Computed values

- Ru4Zr2TiGe2Si2 (Immm, No. 71): DFT (PBEsol) (remark: without LO-TO splitting) top optical phonon 439 cm-1
- Hf2NbSb (P4/mmm): DFT (PBEsol) (remark: without LO-TO splitting) top optical phonon 205 cm-1
- HgZnCuBSe4 (I-4, No. 82): PET-OMAD-S (machine-learned potential) (remark: without LO-TO splitting) top optical phonon 565 cm-1
- HfCs2F4I2 (I4/mmm, No. 139): DFT (r2SCAN) (remark: without LO-TO splitting) top optical phonon 601 cm-1
- YScCS (P63mc): DFT (PBEsol) (remark: without LO-TO splitting) top optical phonon 568 cm-1
- Mg6S2SeTe3 (P3m1, No. 156): SevenNet-l3i5 (machine-learned potential) (remark: without LO-TO splitting) top optical phonon 347 cm-1
- In4Al2NAs5 (P3m1): PET-OMat-S+D3(BJ) (machine-learned potential) (remark: without LO-TO splitting) top optical phonon 684 cm-1
- TaRhCoCu (F-43m): hybrid DFT (HSE06) (remark: without LO-TO splitting) top optical phonon 231 cm-1